Task: estimate the PET-OMat-S (machine-learned potential) result for Co2Si3W (#115) (remark: without LO-TO splitting).
Answer: highest zone-center phonon 386 cm-1